AuSn<sub>4</sub>, (010) slab, ~12 Å thick; SOGGA; work function Φ: 4.01 eV
YScPd<sub>2</sub>Ga<sub>2</sub> [P-3m1, trigonal], (11-20)-oriented surface, 8.8 Å thick layer; DFT-HSE06; work function Φ: 4.11 eV
Hf<sub>3</sub>Ir<sub>2</sub>RhAl<sub>3</sub> [P-62m, hexagonal], (10-10)-oriented surface, 12.4 Å thick layer; DFT-HSE06; work function Φ: 4.24 eV
SrRuPb<sub>2</sub>O<sub>6</sub> [P2<sub>1</sub>/c, monoclinic], (001)-oriented surface, 8.3 Å thick layer; vdW-DF-cx; work function Φ: 3.81 eV
Hf2In5 [P4/mbm], (100) surface, 15.3 Å film; DFT-HSE06; work function Φ: 3.82 eV
Co<sub>5</sub>Pd<sub>2</sub> [C2/m, monoclinic], (100)-oriented surface, 8.4 Å thick layer; MGGAC; work function Φ: 4.61 eV
Pd8Si2P [C2/m], (110) surface, 3.9 Å film; DFT-HSE06; work function Φ: 4.60 eV
Y2Pd6Sb3 [P-62m], (10-10) surface, 6.6 Å film; r2SCAN+SOC; work function Φ: 4.15 eV
AgZn<sub>4</sub> [C2/m, monoclinic], (001)-oriented surface, 11.6 Å thick layer; HSEsol; work function Φ: 4.16 eV
LaRhNiSnAs [P4/nmm], (100) surface, 6.4 Å film; DFT-PBEsol (remark: doubtful: the cell's symmetry or starting geometry may have kept it from a lower structure); work function Φ: 3.95 eV
Pd<sub>2</sub>AsTe [P2<sub>1</sub>/c, monoclinic], (010)-oriented surface, 9.7 Å thick layer; DFT-HSE06; work function Φ: 5.04 eV
SrPdSb [P6<sub>3</sub>/mmc, hexagonal], (11-20)-oriented surface, 4.5 Å thick layer; DFT-PBEsol; work function Φ: 3.95 eV
Y2PtGa2 [C2/m], (010) surface, 8.5 Å film; DFT (LDA) (remark: doubtful: the cells may differ in a second way, such as a distortion that only some of them made, so their differences needn't come from the stated change); work function Φ: 3.58 eV
YZnRhGe2 [I-4m2], (100) surface, 4.0 Å film; DFT-r2SCAN; work function Φ: 4.00 eV
Ni<sub>2</sub>Sn<sub>3</sub> [P6<sub>3</sub>/mmc, hexagonal], (0001)-oriented surface, 6.2 Å thick layer; DFT-r2SCAN (remark: doubtful); work function Φ: 3.90 eV
V<sub>4</sub>N<sub>2</sub>PAs [P-6m2, hexagonal], (11-20)-oriented surface, 7.5 Å thick layer; DFT-PBEsol; work function Φ: 4.52 eV